DFT results

When cobalt monosulfide (#216) is calculated with HSE06, the calculated bandgap is 2.75 eV.